Computed values

- SrPt2GaAl in #119: GGA-PBEsol energy of formation -0.88 eV per atom
- W4Ni in #87: SevenNet-l3i5 (machine-learned potential) energy of formation 0.05 eV per atom
- ordered Mg0.25Cd0.5Hg0.25S in #121: rMS-RPBEl energy of formation -0.65 eV per atom
- Sc3Rh4Zn in #166: PET-OMat-S (machine-learned potential) energy of formation -0.89 eV per atom
- potassium hexafluorobromate in #166: PET-MAD-S 1.6 (machine-learned potential) energy of formation -1.61 eV per atom
- Ag2CuAsS4 in #39: MACE-MPA-0 (machine-learned potential) energy of formation -0.06 eV per atom
- Nb10Sn7 in #162: PET-OMat-S (machine-learned potential) energy of formation -0.08 eV per atom
- Sr2HfIrO6 in #12: MACE-MPA-0 (machine-learned potential) energy of formation -2.66 eV per atom